Ru5PdAl6 (Immm); r2SCAN; average QTAIM charge of Ru -2.16 e; average QTAIM charge of Pd -1.48 e; average QTAIM charge of Al 2.05 e